We ran r2SCAN meta-GGA on Co2InSe4Zn [P-42m] and found that its total magnetic moment per atom is 0.0 μB per atom.